DFT results

| Compound | Space group | System | Method | Remark | Electron effective mass [m₀] | measured |
|---|---|---|---|---|---|---|
| ZrGeO4 | I41/a | under biaxial strain of -1% in the (001) plane | TM | - | 1.04 | - |
| SiO2 | P6322 | -2.4% uniaxial strain parallel to [0001] | hybrid DFT (HSE06) | - | 0.58 | SiO2 (amorphous): electron mass = 0.5 m_e (film, tunnelling effective mass, thermally grown thin oxide, Fowler-Nordheim tunnelling) |
| hexagonal SrNiO3 | P63/mmc | pressurized to 9 GPa | DFT (PBEsol) | - | 1.08 | - |
| 2H-BaNiO3 | P63/mmc | under biaxial strain of +2% in the (11-20) plane | DFT (r2SCAN) | doubtful | 1.50 | - |
| C10H12As2O4 | P-1 | - | MGGAC | - | 1.65 | - |
| YAB (YAl3B4O12) | - | pressurized to 8 GPa | hybrid DFT (HSE06) | - | 1.90 | - |
| SnGe5SeTe5 | Cm | -3% uniaxial strain parallel to [001] | DFT (r2SCAN) | doubtful: the gap is so narrow that the bands may be inverted | 0.23 | - |
| C34H16 | P21/c | -2.25% biaxial strain in the (001) plane | vdW-DF-cx | - | 1.34 | - |
| InY2Al4N7 | R3m | - | DFT (r2SCAN) | - | 0.29 | - |
| ordered Rb1.5Na0.5AuSb | Pm | - | DFT (r2SCAN) | - | 0.35 | - |
| Zn2HgSe2Te | Cm | - | DFT (r2SCAN) | - | 0.07 | - |
| KBaAs | F-43m | - | SOGGA | - | 0.23 | - |